DFT results

Within r2SCAN, monoclinic silver orthovanadate is found to have an energy of cohesion of 4.33 eV per atom.